DFT results

Q: What does PBEsol give for the [001] asymmetric tilt Σ5 (670)/(9-20) GB of fcc-Rh (remark: the same calculation in r2SCAN missed its lab check)?
A: The grain boundary energy is 1.774 J/m².